Computed values

Within r²SCAN+rVV10, CoGa (111) (Pm-3m)/MnTe (0001) (P63/mmc) is found to have a shortest distance across of 2.55 Å and an interface dipole of -1.04 eV.